Relaxed structures from a DFT study of Zn on Si's site in SiC (P63mc); 4H polytype, hexagonal (h) Si site

They can include metastable forms, forms that only their symmetry keeps from distorting, and reference structures, such as a clean host or a free molecule. Many lattices were held, and may come from another functional.

A supercell with the defect (36 C, 35 Si and 1 Zn atoms, charge -1, net moment 1 μB), relaxed in r2SCAN:
72
Lattice="9.228 0 0 4.614 7.9917 0 0 0 10.0714" pbc="T T T"
Si 3.073 0.002 0.005
Si 6.156 0.002 0.005
Si 1.548 2.669 0.002
Si 4.615 2.669 0.003
Si 7.681 2.669 0.002
Si 3.081 5.325 0.003
Si 6.148 5.325 0.003
Si 9.228 5.324 0.005
Si 4.614 7.981 0.002
C 1.651 2.729 1.831
C 7.578 2.729 1.831
C 4.614 7.862 1.831
C 3.077 0 1.89
C 6.152 0 1.89
C 4.614 2.662 1.89
C 6.154 5.329 1.89
C 9.228 5.328 1.89
C 12.303 5.329 1.89
Si 3.067 1.782 2.517
Si 6.162 1.782 2.517
Si 4.614 4.44 2.515
Si 7.69 4.429 2.517
Si 10.767 4.429 2.517
Si 6.142 7.109 2.517
Si 9.228 7.104 2.519
Si 12.314 7.109 2.517
Zn 9.228 1.776 2.556
C 3.073 1.777 4.413
C 6.156 1.777 4.413
C 4.614 4.44 4.41
C 7.691 4.436 4.413
C 10.766 4.436 4.413
C 6.149 7.106 4.413
C 9.228 7.104 4.414
C 12.307 7.106 4.413
C 9.228 1.776 4.555
Si 3.072 0.003 5.032
Si 6.157 0.003 5.032
Si 4.614 2.661 5.028
Si 6.155 5.33 5.028
Si 9.228 5.323 5.032
Si 12.302 5.329 5.028
Si 9.228 0.019 5.052
Si 7.707 2.654 5.052
Si 10.75 2.654 5.052
C 3.076 0 6.923
C 6.153 0 6.923
C 1.552 2.672 6.944
C 4.614 2.663 6.915
C 7.677 2.672 6.944
C 3.076 5.328 6.915
C 6.153 5.328 6.915
C 9.228 5.327 6.923
C 4.614 7.976 6.944
Si 1.536 0.889 7.56
Si 4.614 0.89 7.553
Si 7.692 0.889 7.56
Si 9.228 3.55 7.56
Si 3.083 3.556 7.553
Si 6.146 3.556 7.553
Si 4.614 6.208 7.553
Si 7.689 6.215 7.553
Si 10.768 6.215 7.553
C 1.54 0.887 9.449
C 4.614 0.889 9.448
C 7.689 0.887 9.449
C 3.089 3.559 9.431
C 6.14 3.559 9.431
C 9.228 3.553 9.449
C 4.614 6.202 9.431
C 7.69 6.215 9.448
C 10.767 6.215 9.448

A supercell with the defect (128 C, 127 Si and 1 Zn atoms, charge -1, net moment 1 μB), relaxed in r2SCAN:
256
Lattice="12.304 0 0 6.152 10.6556 0 0 0 20.1428" pbc="T T T"
Si 3.07 -0.001 0.004
Si 6.152 0 0.003
Si 9.235 0.003 0.005
Si 4.61 2.662 -0.001
Si 7.69 2.666 -0.002
Si 10.752 2.671 0.008
Si 6.149 5.326 -0.001
Si 9.222 5.324 0.002
Si 12.301 5.323 0.004
Si 15.377 5.325 -0.001
Si 4.616 7.99 -0.001
Si 7.684 7.988 0.003
Si 10.762 7.99 0.003
Si 13.842 7.992 0.003
Si 6.151 10.639 0.011
C 1.677 2.748 1.821
C 10.667 2.748 1.831
C 6.172 10.528 1.834
C 9.236 0.004 1.889
C 4.62 2.663 1.887
C 7.677 2.666 1.886
C 6.148 5.325 1.886
C 9.218 5.346 1.888
C 12.299 5.333 1.889
C 15.382 5.336 1.887
C 4.608 7.979 1.886
C 7.7 7.974 1.888
C 10.766 7.992 1.889
C 13.842 7.995 1.889
C 9.229 10.648 1.889
C 12.306 10.654 1.889
Si 3.076 1.762 2.529
Si 6.156 1.773 2.521
Si 9.245 1.793 2.511
Si 4.611 4.44 2.519
Si 7.692 4.443 2.515
Si 10.751 4.436 2.51
Si 13.832 4.45 2.528
Si 6.155 7.104 2.515
Si 9.224 7.102 2.516
Si 12.303 7.106 2.519
Si 15.381 7.108 2.52
Si 7.675 9.756 2.51
Si 10.766 9.767 2.519
Si 13.853 9.774 2.518
Si 16.943 9.771 2.51
Zn 12.251 1.743 2.552
C 3.077 1.778 4.419
C 6.156 1.778 4.415
C 9.238 1.783 4.412
C 4.616 4.441 4.414
C 7.692 4.443 4.412
C 10.767 4.443 4.413
C 13.844 4.441 4.418
C 6.155 7.105 4.412
C 9.23 7.106 4.414
C 12.308 7.107 4.414
C 15.384 7.107 4.415
C 7.692 9.767 4.413
C 10.77 9.77 4.414
C 13.848 9.772 4.413
C 16.928 9.772 4.412
C 12.315 1.782 4.555
Si 3.072 0 5.033
Si 6.156 0.001 5.034
Si 9.24 0.007 5.028
Si 12.313 0.021 5.048
Si 4.613 2.664 5.036
Si 7.7 2.665 5.032
Si 10.789 2.662 5.048
Si 3.075 5.328 5.036
Si 6.154 5.329 5.033
Si 9.233 5.327 5.033
Si 12.302 5.325 5.032
Si 4.619 8 5.032
Si 7.691 7.997 5.033
Si 10.767 7.992 5.034
Si 13.845 7.995 5.034
Si 13.829 2.657 5.055
C 3.077 0.001 6.926
C 6.154 0.001 6.925
C 9.232 0.002 6.923
C 4.617 2.666 6.927
C 7.691 2.666 6.925
C 10.756 2.673 6.947
C 3.079 5.329 6.927
C 6.153 5.328 6.925
C 9.228 5.329 6.927
C 12.305 5.328 6.926
C 4.616 7.992 6.925
C 7.691 7.991 6.927
C 10.767 7.992 6.925
C 13.844 7.993 6.925
C 6.155 10.642 6.948
C 1.554 2.673 6.95
Si 1.536 0.889 7.558
Si 4.613 0.888 7.552
Si 7.693 0.888 7.551
Si 10.77 0.89 7.556
Si 12.305 3.549 7.558
Si 3.08 3.554 7.564
Si 6.153 3.551 7.552
Si 9.227 3.553 7.562
Si 4.614 6.217 7.552
Si 7.691 6.216 7.553
Si 10.766 6.214 7.552
Si 13.842 6.215 7.552
Si 6.153 8.877 7.562
Si 9.227 8.88 7.552
Si 12.304 8.879 7.552
Si 15.382 8.881 7.551
C 4.613 0.887 9.449
C 7.689 0.887 9.448
C 6.151 3.55 9.449
C 4.613 6.214 9.449
C 7.688 6.214 9.449
C 10.764 6.214 9.449
C 13.841 6.214 9.449
C 9.226 8.878 9.449
C 12.303 8.878 9.448
C 15.379 8.878 9.448
C 1.538 0.886 9.455
C 10.764 0.886 9.454
C 3.08 3.553 9.458
C 9.223 3.553 9.457
C 12.303 3.552 9.455
C 6.151 8.873 9.457
Si 3.076 -0.001 10.072
Si 6.152 0 10.069
Si 9.228 0 10.071
Si 1.539 2.664 10.072
Si 4.615 2.664 10.073
Si 7.689 2.664 10.072
Si 10.765 2.664 10.072
Si 3.077 5.328 10.073
Si 6.152 5.327 10.07
Si 9.226 5.328 10.073
Si 12.304 5.327 10.072
Si 4.614 7.99 10.073
Si 7.689 7.99 10.073
Si 10.765 7.991 10.07
Si 13.842 7.991 10.069
Si 6.152 10.654 10.072
C 0 -0.001 11.961
C 3.077 -0.001 11.96
C 6.152 -0.001 11.958
C 9.227 -0.001 11.96
C 1.538 2.664 11.961
C 4.615 2.663 11.961
C 7.689 2.663 11.96
C 10.765 2.664 11.961
C 3.076 5.329 11.961
C 6.152 5.327 11.959
C 9.228 5.329 11.96
C 12.304 5.329 11.96
C 4.613 7.991 11.96
C 7.691 7.991 11.96
C 10.766 7.992 11.958
C 13.841 7.992 11.958
Si 3.077 1.776 12.59
Si 6.153 1.775 12.59
Si 9.229 1.776 12.59
Si 12.304 1.776 12.59
Si 4.615 4.44 12.589
Si 7.691 4.44 12.589
Si 10.767 4.44 12.59
Si 13.842 4.44 12.59
Si 6.153 7.104 12.589
Si 9.23 7.105 12.59
Si 12.305 7.105 12.59
Si 15.38 7.105 12.59
Si 7.691 9.768 12.59
Si 10.767 9.768 12.59
Si 13.843 9.768 12.59
Si 16.918 9.768 12.59
C 3.077 1.777 14.482
C 6.153 1.776 14.481
C 9.229 1.777 14.482
C 12.305 1.777 14.482
C 4.615 4.441 14.482
C 7.691 4.441 14.481
C 10.768 4.441 14.482
C 13.843 4.441 14.482
C 6.153 7.105 14.481
C 9.231 7.106 14.48
C 12.305 7.106 14.483
C 15.38 7.106 14.481
C 7.692 9.769 14.482
C 10.768 9.769 14.483
C 13.843 9.769 14.483
C 16.919 9.769 14.482
Si 0 0 15.108
Si 3.076 0 15.108
Si 6.152 0 15.109
Si 9.229 0.001 15.109
Si 1.537 2.664 15.107
Si 4.615 2.663 15.105
Si 7.689 2.663 15.105
Si 10.766 2.664 15.108
Si 6.152 5.328 15.106
Si 9.229 5.33 15.105
Si 12.304 5.329 15.108
Si 15.379 5.329 15.105
Si 7.692 7.992 15.105
Si 10.767 7.992 15.109
Si 13.842 7.993 15.109
Si 16.917 7.992 15.105
C 6.151 -0.001 16.994
C 9.228 0 16.993
C 1.536 2.663 16.991
C 4.614 2.662 16.989
C 7.686 2.662 16.987
C 10.763 2.664 16.99
C 6.15 5.327 16.991
C 9.227 5.33 16.987
C 12.303 5.329 16.992
C 15.378 5.329 16.988
C 7.691 7.99 16.987
C 10.765 7.992 16.994
C 13.841 7.992 16.994
C 16.914 7.989 16.987
C 6.151 10.653 16.99
C 9.228 10.654 16.992
Si 1.535 0.884 17.627
Si 4.612 0.886 17.627
Si 7.69 0.887 17.628
Si 10.766 0.887 17.632
Si 3.076 3.552 17.616
Si 6.15 3.55 17.624
Si 9.221 3.554 17.619
Si 12.299 3.551 17.626
Si 4.611 6.214 17.624
Si 7.688 6.215 17.624
Si 10.763 6.214 17.627
Si 13.839 6.215 17.627
Si 6.15 8.872 17.62
Si 9.225 8.878 17.627
Si 12.302 8.879 17.628
Si 15.379 8.879 17.628
C 1.535 0.882 19.513
C 4.611 0.885 19.518
C 7.688 0.886 19.519
C 10.766 0.887 19.517
C 6.146 3.549 19.515
C 3.081 3.554 19.5
C 9.212 3.557 19.494
C 12.297 3.552 19.512
C 4.609 6.211 19.515
C 7.685 6.212 19.514
C 10.762 6.213 19.518
C 13.838 6.214 19.518
C 6.149 8.863 19.494
C 9.224 8.877 19.519
C 12.301 8.878 19.52
C 15.378 8.878 19.519
Si 13.837 2.661 20.125

A supercell with the defect (36 C, 35 Si and 1 Zn atoms, charge -1, net moment 1 μB), relaxed in HSE06 with r2SCAN's correction to the forces for the k-mesh:
72
Lattice="9.2062 0 0 4.6031 7.9728 0 0 0 10.0483" pbc="T T T"
Si 3.062 0 0.004
Si 6.138 0 0.005
Si 4.6 2.661 0.002
Si 3.07 5.31 0.003
Si 6.13 5.311 0.003
Si 9.203 5.31 0.004
Si 4.6 7.958 0
C 1.656 2.729 1.823
C 7.556 2.725 1.823
C 4.603 7.838 1.824
C 4.601 2.655 1.886
C 6.139 5.315 1.886
C 9.206 5.316 1.886
C 12.272 5.314 1.886
C 7.672 7.971 1.886
C 10.74 7.971 1.886
Si 3.065 1.776 2.515
Si 6.149 1.779 2.511
Si 4.606 4.432 2.51
Si 7.673 4.422 2.512
Si 10.743 4.426 2.514
Si 6.13 7.093 2.511
Si 9.209 7.089 2.514
Si 12.288 7.092 2.51
Zn 9.203 1.767 2.554
C 3.072 1.779 4.404
C 6.148 1.779 4.403
C 4.609 4.435 4.4
C 7.679 4.432 4.403
C 10.747 4.432 4.404
C 6.141 7.095 4.403
C 9.213 7.093 4.404
C 12.285 7.095 4.403
C 9.215 1.779 4.552
Si 3.067 0.005 5.021
Si 6.145 0.006 5.02
Si 9.209 0.021 5.041
Si 4.607 2.658 5.016
Si 7.691 2.652 5.041
Si 10.729 2.653 5.043
Si 6.143 5.32 5.016
Si 9.209 5.314 5.021
Si 12.276 5.321 5.017
C 3.069 0 6.907
C 6.139 0 6.907
C 1.55 2.666 6.93
C 4.604 2.657 6.899
C 7.659 2.666 6.929
C 3.069 5.316 6.899
C 6.139 5.316 6.899
C 9.207 5.315 6.907
C 4.604 7.957 6.929
Si 1.53 0.884 7.543
Si 4.601 0.885 7.536
Si 7.672 0.885 7.542
Si 3.075 3.546 7.536
Si 6.128 3.546 7.536
Si 9.204 3.539 7.542
Si 4.601 6.19 7.536
Si 7.668 6.198 7.536
Si 10.74 6.198 7.536
C 1.529 0.88 9.427
C 4.597 0.882 9.426
C 7.664 0.88 9.427
C 3.075 3.546 9.409
C 6.118 3.546 9.409
C 9.2 3.54 9.427
C 4.597 6.181 9.409
C 7.665 6.196 9.427
C 10.735 6.195 9.426
Si 1.54 2.661 10.043
Si 7.658 2.662 10.046

A supercell with the defect (36 C, 35 Si and 1 Zn atoms, charge -1, net moment 1 μB), relaxed in PBEsol with r2SCAN's correction to the forces for the k-mesh:
72
Lattice="9.2371 0 0 4.6185 7.9995 0 0 0 10.0796" pbc="T T T"
Si 3.072 0 0.004
Si 6.158 0 0.005
Si 1.548 2.671 0.006
Si 4.616 2.669 0.005
Si 7.688 2.669 0.001
Si 3.08 5.328 0.005
Si 6.151 5.329 0.004
Si 9.234 5.326 0.005
Si 4.616 7.99 0
C 1.639 2.723 1.834
C 7.589 2.727 1.836
C 4.618 7.874 1.835
C 3.081 0 1.892
C 4.621 2.663 1.893
C 6.161 5.334 1.893
C 9.239 5.333 1.892
C 12.315 5.336 1.893
C 10.776 7.999 1.892
Si 3.068 1.79 2.515
Si 6.17 1.784 2.522
Si 4.621 4.446 2.518
Si 7.702 4.434 2.522
Si 10.781 4.428 2.516
Si 6.153 7.119 2.521
Si 9.239 7.112 2.521
Si 12.326 7.119 2.522
Zn 9.251 1.786 2.556
C 3.081 1.786 4.414
C 6.166 1.785 4.418
C 7.704 4.447 4.417
C 10.782 4.446 4.414
C 4.625 4.451 4.414
C 6.161 7.119 4.417
C 9.243 7.117 4.418
C 12.324 7.118 4.418
C 9.238 1.781 4.55
Si 3.078 0.007 5.035
Si 6.165 0.006 5.037
Si 4.62 2.667 5.032
Si 6.164 5.339 5.033
Si 9.241 5.332 5.035
Si 12.315 5.337 5.032
Si 9.239 0.02 5.056
Si 7.714 2.661 5.056
Si 10.763 2.661 5.051
C 3.08 0 6.928
C 6.159 0 6.929
C 1.552 2.674 6.946
C 4.619 2.665 6.92
C 7.684 2.674 6.95
C 3.079 5.333 6.92
C 6.16 5.333 6.921
C 9.238 5.333 6.928
C 4.619 7.983 6.95
Si 1.536 0.888 7.565
Si 4.617 0.888 7.56
Si 7.698 0.888 7.566
Si 3.085 3.557 7.559
Si 6.149 3.558 7.56
Si 9.236 3.551 7.566
Si 4.617 6.211 7.56
Si 7.695 6.219 7.559
Si 10.776 6.218 7.56
C 3.086 3.558 9.438
C 6.14 3.557 9.441
C 4.613 6.203 9.441
C 1.535 0.884 9.455
C 4.613 0.885 9.456
C 7.69 0.883 9.456
C 9.232 3.551 9.456
C 7.691 6.216 9.456
C 10.771 6.216 9.456
